{"formula": "K3AsS3", "sg": "P2_13, no. 198", "xc": "r²SCAN+rVV10", "highest phonon frequency [cm-1]": 367, "highest longitudinal phonon frequency at gamma [cm-1]": 367, "mean phonon frequency [cm-1]": 157, "Debye temperature of the mean phonon frequency [K]": 301, "widest phonon gap [cm-1]": 77, "zero point energy [meV/atom]": 29.1}
{"formula": "ordered CdTe0.2S0.8", "sg": "R3m, no. 160", "xc": "r²SCAN+rVV10", "remark": "may be too low, without LO-TO splitting", "highest phonon frequency [cm-1]": 298}
{"formula": "CuC2O2N2H10Cl2", "sg": "P-1, no. 2", "xc": "r²SCAN+rVV10", "highest phonon frequency [cm-1]": 3400, "highest longitudinal phonon frequency at gamma [cm-1]": 3400, "mean phonon frequency [cm-1]": 1131, "Debye temperature of the mean phonon frequency [K]": 2171, "widest phonon gap [cm-1]": 1391, "zero point energy [meV/atom]": 210.4}
{"formula": "CuZn2GaS4", "sg": "I-42m, no. 121", "xc": "DFT-r2SCAN", "highest phonon frequency [cm-1]": 379, "highest longitudinal phonon frequency at gamma [cm-1]": 379, "mean phonon frequency [cm-1]": 216, "Debye temperature of the mean phonon frequency [K]": 415, "widest phonon gap [cm-1]": 61, "zero point energy [meV/atom]": 40.2}
{"formula": "C2H3CuO2", "sg": "P21/m", "xc": "r²SCAN+rVV10", "remark": "has imaginary modes", "highest phonon frequency [cm-1]": 3173}
{"formula": "ordered TiGe0.5Si1.5", "sg": "Pmmn, no. 59", "xc": "DFT-r2SCAN", "highest phonon frequency [cm-1]": 417, "mean phonon frequency [cm-1]": 265, "Debye temperature of the mean phonon frequency [K]": 507, "widest phonon gap [cm-1]": 0, "zero point energy [meV/atom]": 49.2, "isochoric specific heat at 298 K [J/(g K)]": 0.514}
{"formula": "half-Heusler MgPtSb", "sg": "F-43m, no. 216", "xc": "DFT-r2SCAN", "highest phonon frequency [cm-1]": 254, "mean phonon frequency [cm-1]": 152, "Debye temperature of the mean phonon frequency [K]": 292, "widest phonon gap [cm-1]": 82, "zero point energy [meV/atom]": 28.3, "isochoric specific heat at 298 K [J/(g K)]": 0.208}
{"formula": "Cr3C2", "sg": "Pnma, no. 62", "xc": "DFT-r2SCAN", "highest phonon frequency [cm-1]": 732, "mean phonon frequency [cm-1]": 379, "Debye temperature of the mean phonon frequency [K]": 728, "widest phonon gap [cm-1]": 19, "zero point energy [meV/atom]": 70.5, "isochoric specific heat at 298 K [J/(g K)]": 0.520}
{"formula": "monoclinic Cu2SiS3", "sg": "Cc", "xc": "DFT-r2SCAN", "highest phonon frequency [cm-1]": 578, "highest longitudinal phonon frequency at gamma [cm-1]": 578, "mean phonon frequency [cm-1]": 241, "Debye temperature of the mean phonon frequency [K]": 463, "widest phonon gap [cm-1]": 59, "zero point energy [meV/atom]": 44.9}
{"formula": "Li2PdGa", "sg": "F-43m", "xc": "DFT-r2SCAN", "highest phonon frequency [cm-1]": 432, "mean phonon frequency [cm-1]": 233, "Debye temperature of the mean phonon frequency [K]": 448, "widest phonon gap [cm-1]": 112, "zero point energy [meV/atom]": 43.4, "isochoric specific heat at 298 K [J/(g K)]": 0.462}
{"formula": "CaSc3(BO3)4", "sg": "R32, no. 155", "xc": "DFT-r2SCAN", "remark": "may be too low, without LO-TO splitting", "highest phonon frequency [cm-1]": 1281}
{"formula": "SrMg14NiO16", "sg": "P4/mmm, no. 123", "xc": "r²SCAN+U", "highest phonon frequency [cm-1]": 813, "highest longitudinal phonon frequency at gamma [cm-1]": 759, "mean phonon frequency [cm-1]": 365, "Debye temperature of the mean phonon frequency [K]": 699, "widest phonon gap [cm-1]": 0, "zero point energy [meV/atom]": 67.8}
{"formula": "Ta2Co", "sg": "I4/mcm, no. 140", "xc": "DFT-r2SCAN", "highest phonon frequency [cm-1]": 329, "mean phonon frequency [cm-1]": 157, "Debye temperature of the mean phonon frequency [K]": 301, "widest phonon gap [cm-1]": 0, "zero point energy [meV/atom]": 29.2, "isochoric specific heat at 298 K [J/(g K)]": 0.168}
{"formula": "ordered SnSe0.5S0.5", "sg": "P2_1/m, no. 11", "xc": "r²SCAN+rVV10", "highest phonon frequency [cm-1]": 270, "highest longitudinal phonon frequency at gamma [cm-1]": 270, "mean phonon frequency [cm-1]": 128, "Debye temperature of the mean phonon frequency [K]": 245, "widest phonon gap [cm-1]": 14, "zero point energy [meV/atom]": 23.8}
{"formula": "Ba2AlF7", "sg": "C2/c, no. 15", "xc": "DFT-r2SCAN", "highest phonon frequency [cm-1]": 756, "highest longitudinal phonon frequency at gamma [cm-1]": 756}
{"formula": "wurtzite-stannite Cu2CdGeS4", "sg": "Pmn2_1, no. 31", "xc": "DFT-r2SCAN", "highest phonon frequency [cm-1]": 396, "highest longitudinal phonon frequency at gamma [cm-1]": 396, "mean phonon frequency [cm-1]": 200, "Debye temperature of the mean phonon frequency [K]": 384, "widest phonon gap [cm-1]": 64, "zero point energy [meV/atom]": 37.2}
{"formula": "Rb5CuO2Te", "sg": "P4/mmm, no. 123", "xc": "r²SCAN+rVV10", "highest phonon frequency [cm-1]": 673, "highest longitudinal phonon frequency at gamma [cm-1]": 667, "mean phonon frequency [cm-1]": 141, "Debye temperature of the mean phonon frequency [K]": 270, "widest phonon gap [cm-1]": 314, "zero point energy [meV/atom]": 26.2}
{"formula": "LiMgAlH6", "sg": "P321, no. 150", "xc": "DFT-r2SCAN", "highest phonon frequency [cm-1]": 1720, "mean phonon frequency [cm-1]": 817, "Debye temperature of the mean phonon frequency [K]": 1567, "widest phonon gap [cm-1]": 113, "zero point energy [meV/atom]": 151.9, "isochoric specific heat at 298 K [J/(g K)]": 1.50}
{"formula": "Ag2MgF8", "sg": "P2_1/c, no. 14", "xc": "DFT-r2SCAN", "highest phonon frequency [cm-1]": 646, "highest longitudinal phonon frequency at gamma [cm-1]": 646, "mean phonon frequency [cm-1]": 285, "Debye temperature of the mean phonon frequency [K]": 547, "widest phonon gap [cm-1]": 39, "zero point energy [meV/atom]": 53.0}
{"formula": "ordered InSb0.75As0.25", "sg": "P-43m, no. 215", "xc": "r²SCAN+rVV10", "remark": "may be too low, without LO-TO splitting", "highest phonon frequency [cm-1]": 206}
{"formula": "CuInW2O8", "sg": "C2/c, no. 15", "xc": "DFT-r2SCAN", "highest phonon frequency [cm-1]": 875, "mean phonon frequency [cm-1]": 366, "Debye temperature of the mean phonon frequency [K]": 702, "widest phonon gap [cm-1]": 24, "zero point energy [meV/atom]": 68.1, "isochoric specific heat at 298 K [J/(g K)]": 0.335}
{"formula": "Gd(SO4)Cl", "sg": "P2_1/c, no. 14", "xc": "DFT-r2SCAN", "highest phonon frequency [cm-1]": 1323, "highest longitudinal phonon frequency at gamma [cm-1]": 1322, "mean phonon frequency [cm-1]": 433, "Debye temperature of the mean phonon frequency [K]": 831, "widest phonon gap [cm-1]": 329, "zero point energy [meV/atom]": 80.6}
{"formula": "DyNi(SO4)(OH)3", "sg": "Pnma, no. 62", "xc": "r²SCAN+U", "highest phonon frequency [cm-1]": 3645, "highest longitudinal phonon frequency at gamma [cm-1]": 3645, "mean phonon frequency [cm-1]": 736, "Debye temperature of the mean phonon frequency [K]": 1413, "widest phonon gap [cm-1]": 2353, "zero point energy [meV/atom]": 137.0}
{"formula": "TlBiPo2", "sg": "R-3m, no. 166", "xc": "r²SCAN+rVV10", "remark": "may be too low, without LO-TO splitting", "highest phonon frequency [cm-1]": 114}